Calculated properties

Compound & System & Method & Remark & Result \\
\hline
alpha-quartz SiO2(0001) bearing 9.7 geminal silanol groups per square nanometer & C atom (in C12H31N4W; bonded to 3 H and N; C-N 1.47 Å; one of 2 alike) of reacted W(NtBu)2(NMe2)2 (turned into C12H31N4W (with H from the slab, on O)), coverage = 0.70/nm2 & r2SCAN on r2SCAN+rVV10 geometries & other products may be lower & Bader charge of C (ground state) 0.31 e; Bader charge of C (with the core hole, counting its charge) -0.80 e; adsorbate's gain of Bader electrons with the core hole (which overstates the charge transfer) 0.07; range of the initial-state C 1s shifts over the like atoms (highest less lowest) 0.10 eV \\
H_fcc/Ru(0001) at θ_H = 1 & C atom (in CH4, which has no bond to the surface; bonded to 4 H) of reacted AlMe2(OiPr) (split into C4H10AlO (on Ru) and CH4 (with H from the slab, with no bond to the surface)), coverage = 0.99/nm2 & r2SCAN on r2SCAN+rVV10 geometries & other products may be lower & Bader charge of C (ground state) -0.07 e \\